{"compound": "Cd₂ZnS₂Se", "space_group": "No. 44", "method": "DFT-PBEsol", "formation energy [eV/atom]": -0.65}
{"compound": "MnNiGaSn", "space_group": "F-43m", "method": "DFT-PBE", "formation energy [eV/atom]": 0.17}
{"compound": "PtNiCu₂Al₄", "space_group": "No. 25", "method": "DFT-r2SCAN", "remark": "doubtful: it includes the strain energy of another functional's geometry", "formation energy [eV/atom]": -0.54}
{"compound": "W₄S₅Se₃", "space_group": "No. 6", "system": "Pm ordering, 45% unlike pairs", "method": "PBE+D3(BJ)", "formation energy [eV/atom]": -0.80}
{"compound": "Cs2HgSe2", "space_group": "Pbam", "method": "DFT-r2SCAN", "remark": "doubtful: it includes the strain energy of another functional's geometry", "formation energy [eV/atom]": -1.05}
{"compound": "WVO₄", "space_group": "No. 65", "method": "DFT-r2SCAN", "remark": "doubtful: it includes the strain energy of another functional's geometry", "formation energy [eV/atom]": -2.40}
{"compound": "Ga₇CCl₁₂", "space_group": "No. 148", "method": "r2SCAN+D4", "remark": "doubtful: it includes the strain energy of another functional's geometry", "formation energy [eV/atom]": -0.78}
{"compound": "TaNb₂VO₁₀", "space_group": "No. 6", "method": "optB86b-vdW", "remark": "doubtful: it includes the strain energy of another functional's geometry", "formation energy [eV/atom]": -2.78}
{"compound": "LiBaLaTeO₆", "space_group": "No. 216", "method": "DFT-PBE", "formation energy [eV/atom]": -2.23}
{"compound": "Pb₄SnSe₅", "space_group": "No. 166", "method": "MACE-MPA-0 (machine-learned potential)", "formation energy [eV/atom]": -0.55}
{"compound": "Al4P2AsSb", "space_group": "Pmm2", "method": "DFT-PBE", "formation energy [eV/atom]": -0.44}
{"compound": "Mo₂CrN₃", "space_group": "No. 36", "method": "DFT-r2SCAN", "formation energy [eV/atom]": -0.46}
{"compound": "V₂NbN₃", "space_group": "No. 187", "method": "DFT-PBE", "formation energy [eV/atom]": -1.08}
{"compound": "CoPt₂Ni₂Si₄", "space_group": "No. 156", "method": "RPBE", "formation energy [eV/atom]": -0.30}
{"compound": "PdHg", "space_group": "No. 198", "method": "PET-OMAD-S (machine-learned potential)", "formation energy [eV/atom]": -0.18, "experimental value": "PdHg (P4/mmm): formation enthalpy = -11.3 kcal/mol"}
{"compound": "Ni2LiAg3H4", "space_group": "Amm2", "method": "DFT-PBEsol", "formation energy [eV/atom]": 0.05}
{"compound": "Sr₂HfTiO₆", "space_group": "No. 123", "method": "DFT-r2SCAN", "remark": "doubtful: it includes the strain energy of another functional's geometry", "formation energy [eV/atom]": -3.59}
{"compound": "ZrMoN₂", "space_group": "No. 164", "method": "r2SCAN+rVV10", "remark": "doubtful: it includes the strain energy of another functional's geometry", "formation energy [eV/atom]": -1.06}
{"compound": "KMoAsCl₂", "space_group": "No. 187", "method": "PET-OMat-S (machine-learned potential)", "formation energy [eV/atom]": -0.87}
{"compound": "Li₂ScSbS₄", "space_group": "No. 12", "method": "MACE-MPA-0 (machine-learned potential)", "formation energy [eV/atom]": -1.21}
{"compound": "monoclinic Ba₂BiTaO₆", "method": "DFT-PBEsol", "remark": "doubtful: it includes the strain energy of another functional's geometry", "formation energy [eV/atom]": -2.58}
{"compound": "Sr4Hf3O10", "space_group": "I4/mmm", "method": "DFT-r2SCAN", "formation energy [eV/atom]": -3.54}
{"compound": "CaMnSbBr", "space_group": "Pmm2", "method": "MACE-MPA-0 (machine-learned potential)", "remark": "not the ground state", "formation energy [eV/atom]": -0.69}
{"compound": "LaGaB₂O₆", "space_group": "No. 146", "method": "r2SCAN+rVV10", "formation energy [eV/atom]": -2.81}